First-principles data

With r²SCAN+rVV10, we obtain for La6PdCl11 [C2/m, No. 12] an energy above the hull (EAH) of 5 meV/atom, a cohesive energy per atom of 4.90 eV/atom and a ρ of 4.41 g/cm3.
With r2SCAN meta-GGA, we obtain for Pm5Sm3N8 [R-3m, No. 166] (remark: 4f levels left out) an energy above the hull (EAH) of 1 meV/atom and a ρ of 8.13 g/cm3.